Simulation summary

Crystal, Symmetry, Theory, Density of states within about 0.4 eV of the Fermi level [states/eV per atom]
Ti4GeSi7, C2, GGA-PBE, 0.367